Compound & Symmetry & Case & Functional & Remark & Result \\
\hline
(O2)_i in a-InGaZnO4 (270 K/ps quench) & - & at a site beside a void where it rests at charge 0 as a triplet O2 molecule, with O bonded to no metal, and O bonded to In at 2.52 Å & r²SCAN & a learned potential made the glass; not checked against measurements, and a related check on crystals missed; one site in one model; in a larger cell the conduction band may take its electrons & effective correlation energy U 0.47 eV \\
clean (0001) surface of ruthenium & - & C atom (bonded to 2 H and 2 C) of intact adsorbed EtCOOH, coverage 0.99 per nm² & r2SCAN on r2SCAN+rVV10 geometries & - & Bader charge of C (ground state) 0.11 e \\
hydroxylated monoclinic HfO2(-111), with 2.3 terminal OH and 2.3 bridging OH per nm² & - & surface O atom (bonded to 3 Hf, and to Hf of the adsorbate; 1.2 Å below the adsorbate-free surface's top heavy atom) beside the adsorbed product of the step O-Hf(C5H5)(NMe2)2* + H2O → O-Hf(C5H5)(NMe2)(OH)* + HNMe2 (earlier: HfCp(NMe2)3 binds at O-H and loses NMe2 as HNMe2), coverage 0.76 per nm² & HSE06 ΔSCF on r2SCAN+rVV10 geometries & its lab check passed, but had no case like this; the product may have lower forms & core-level O 1s binding energy (from the vacuum level of the adsorbate-free surface, calibrated to one measured line) 535.17 eV; core-level O 1s binding-energy shift (relative to the substrate's own line) -0.02 eV \\
α-quartz silicon(IV) oxide & P3221 & N–Cu defect pair (N_{O}–Cu_{i}), charge +1, spin 1/2, about C1 symmetry, nucleus: O with 2 Si at 1.67 to 1.68 Å and 1 Cu at 1.93 Å, 1.93 Å from the atom with the most spin & PBEsol on HSE06 geometries & - & isotropic ¹⁷O hyperfine coupling a -9.11 MHz; axial ¹⁷O hyperfine coupling b (A∥ = a + 2b) -3.96 MHz; quadrupole coupling eQVzz/h of ¹⁷O 4.95 MHz; net spin on the atom (in its Voronoi cell) 0.020 electrons \\
atomic chlorine adsorbed as a layer on Mo(321) & - & 1.11 nm² cell & rev-vdW-DF2 & a forced packing, past saturation & mean formation energy per adsorbate (16.2 per nm², against Cl2(g)) -1.68 eV \\
a shorted capacitor of monoclinic (P21/c) Hf0.5Zr0.5O2 (001) between Mo(110) electrodes & - & 8 cation planes thick, ordered alloy, clamped to the polar phase's lattice, twofold axis a along the polar phase's long axis, bcc Mo strained to fit the film, abrupt single-domain model & r2SCAN+rVV10 & not checked against measurements & out-of-plane zero-field polarization of the structure in the film's middle (counted from cubic fluorite) 0.5 μC/cm²; electric displacement field in the film's middle 0.6 μC/cm²; out-of-plane strain in the film's middle (relative to the bulk at the same in-plane lattice) 0.3 % \\
diamond cubic Si & Fd-3m & interstitial Tc, charge 0, spin 1/2, about D2d symmetry, nucleus: Si with 4 Si at 2.33 to 2.36 Å, 4.78 Å from the atom with the most spin, mean of 4 alike & HSE & sensitive to the k-mesh & net spin on the atom (in its Voronoi cell) 0.004 electrons; net s spin on the atom (in its PAW sphere) -0.001 electrons; net p spin on the atom (in its PAW sphere) -0.003 electrons; net d spin on the atom (in its PAW sphere) 0.002 electrons \\